Computed values

Task: estimate the r²SCAN result for ordered Ta0.5Nb0.5N (Pmm2, no. 25).
Answer: N(E) within ~0.4 eV of EF 0.065 states/eV per atom